Simulation summary

| crystal | space group | system | functional | result |
|---|---|---|---|---|
| YZr2Zn | P4mm | (110) surface, 9.3 Å film | HSE06 | work function 3.27 eV |
| NbMoSi | P31m | Ga substituting for Si (9-fold site), 1 in 9 | r²SCAN | DOS near EF (about ±0.4 eV) 0.450 states/eV per atom |
| YRe4Si2 | #136 | - | PBEsol | DOS near EF (about ±0.4 eV) 0.483 states/eV per atom |
| Rh4Ni5 | - | (100) film, about 8 Å thick ({110} on the underlying cubic axes) | r²SCAN | net magnetization 1.00 μB per atom |